First-principles data

Formula; Space group; Functional; Remark; Highest-frequency Γ mode without LO–TO splitting [cm^-1]
HfPo; P63/mmc; r2SCAN; without LO-TO splitting; 136